Simulation summary

baddeleyite-type HfO2, Sr_Hf–v_O center, ground-state structure at each charge state q | hybrid DFT (HSE06) (remark: not checked against measurements) | change in defect formation energy at -1.5% volumetric strain under hydrostatic deformation, charge state 0 159 meV | change in defect formation energy at +1.5% volumetric strain under hydrostatic deformation, charge state 0 -173 meV | change in defect formation energy at -2% biaxial strain in the (001) plane for charge state 0 288 meV | change in defect formation energy at +2% biaxial strain in the (001) plane for charge state 0 -351 meV | strain-induced shift in formation energy for charge state q = 0, uniaxial stress along [100], ε = -1% 35 meV | strain-induced shift in formation energy for charge state q = 0, uniaxial stress along [100], ε = +1% -49 meV
zincblende GaAs in F-43m, Sn_Ga–v_As center, ground-state structure at each charge state q | hybrid DFT (HSE06) | change in defect formation energy at -1.5% volumetric strain under hydrostatic deformation, charge state 0 -62 meV | change in defect formation energy at +1.5% volumetric strain under hydrostatic deformation, charge state 0 42 meV | formation energy relative to the unstrained crystal at +2% biaxial strain in the (001) plane, most stable orientation, defect charge 0 -67 meV | formation enthalpy change of the defect in charge state 0 with uniaxial loading along [110] to -1% strain, preferred orientation -133 meV | formation enthalpy change of the defect in charge state 0 with uniaxial loading along [110] to +1% strain, preferred orientation -28 meV
4H-SiC, F_C–Sc_Si center, ground-state structure at each charge state q | hybrid DFT (HSE06) (remark: not checked against measurements) | change in defect formation energy at -1.5% volumetric strain under hydrostatic deformation, charge state 0 270 meV | change in defect formation energy at +1.5% volumetric strain under hydrostatic deformation, charge state 0 -271 meV | change in defect formation energy at -2% biaxial strain in the (001) plane for charge state 0 144 meV | change in defect formation energy at +2% biaxial strain in the (001) plane for charge state 0 -280 meV | formation enthalpy change of the defect in charge state 0 with uniaxial loading along [100] to -1% strain, preferred orientation -43 meV | formation enthalpy change of the defect in charge state 0 with uniaxial loading along [100] to +1% strain, preferred orientation -83 meV
wurtzite GaN, Ca_Ga–Si_Ga center, ground-state structure at each charge state q | hybrid DFT (HSE06) (remark: not checked against measurements) | ΔE_f (q = +1, E_F = E_VBM) at a hydrostatic volume change ΔV/V_0 = -1.5% 106 meV | ΔE_f (q = +1, E_F = E_VBM) at a hydrostatic volume change ΔV/V_0 = +1.5% -106 meV | change in defect formation energy at -2% biaxial strain in the (001) plane for charge state +1, with the Fermi level at the VBM 350 meV | change in defect formation energy at +2% biaxial strain in the (001) plane for charge state +1, with the Fermi level at the VBM -247 meV | change in defect formation energy at -1% strain under uniaxial stress along [100] for charge state +1, most favorable orientation, Fermi level at the VBM 78 meV | change in defect formation energy at +1% strain under uniaxial stress along [100] for charge state +1, most favorable orientation, Fermi level at the VBM -58 meV
Ge-I, As_Ge–Sb_Ge center, ground-state structure at each charge state q | hybrid DFT (HSE06) | change in defect formation energy at -1.5% volumetric strain under hydrostatic deformation, charge state 0 90 meV | change in defect formation energy at +1.5% volumetric strain under hydrostatic deformation, charge state 0 -90 meV | formation energy relative to the unstrained crystal at -2% biaxial strain in the (001) plane, most stable orientation, defect charge 0 136 meV | formation energy relative to the unstrained crystal at +2% biaxial strain in the (001) plane, most stable orientation, defect charge 0 -174 meV | formation enthalpy change of the defect in charge state 0 with uniaxial loading along [110] to -1% strain, preferred orientation 15 meV | formation enthalpy change of the defect in charge state 0 with uniaxial loading along [110] to +1% strain, preferred orientation -62 meV
ZrSiO4 in I41/amd, Y on Zr's site next to interstitial H, in its lowest form at each charge | hybrid DFT (HSE06) (remark: the pair may not be bound; not checked against measurements) | ΔE_f (q = -2, E_F = E_VBM) at a hydrostatic volume change ΔV/V_0 = -1.5% 246 meV | ΔE_f (q = -2, E_F = E_VBM) at a hydrostatic volume change ΔV/V_0 = +1.5% -250 meV | change in defect formation energy at -2% biaxial strain in the (001) plane for charge state -2, with the Fermi level at the VBM 295 meV | change in defect formation energy at +2% biaxial strain in the (001) plane for charge state -2, with the Fermi level at the VBM -292 meV | change in defect formation energy at -1% strain under uniaxial stress along [100] for charge state -2, most favorable orientation, Fermi level at the VBM 41 meV | change in defect formation energy at +1% strain under uniaxial stress along [100] for charge state -2, most favorable orientation, Fermi level at the VBM -95 meV
zinc-blende GaSb in F-43m, Sb on Ga's site, in its lowest form at each charge | hybrid DFT (HSE06) (remark: not checked against measurements) | ΔE_f (q = +2, E_F = E_VBM) at a hydrostatic volume change ΔV/V_0 = -1.5% 104 meV | ΔE_f (q = +2, E_F = E_VBM) at a hydrostatic volume change ΔV/V_0 = +1.5% -98 meV | change in defect formation energy at -2% biaxial strain in the (001) plane for charge state +2, with the Fermi level at the VBM 320 meV | change in defect formation energy at +2% biaxial strain in the (001) plane for charge state +2, with the Fermi level at the VBM 128 meV | ΔE^f (q = +2, E_F = E_v, σ ∥ [110], ε = -1%) 159 meV | ΔE^f (q = +2, E_F = E_v, σ ∥ [110], ε = +1%) 30 meV
sinoite (Si2N2O), F_O–N_O center, ground-state structure at each charge state q | hybrid DFT (HSE06) (remark: not checked against measurements) | change in defect formation energy at -1.5% volumetric strain under hydrostatic deformation, charge state 0 45 meV | change in defect formation energy at +1.5% volumetric strain under hydrostatic deformation, charge state 0 -51 meV | change in defect formation energy at -2% biaxial strain in the (001) plane for charge state 0 120 meV | change in defect formation energy at +2% biaxial strain in the (001) plane for charge state 0 -187 meV | strain-induced shift in formation energy for charge state q = 0, uniaxial stress along [100], ε = -1% 41 meV | strain-induced shift in formation energy for charge state q = 0, uniaxial stress along [100], ε = +1% -48 meV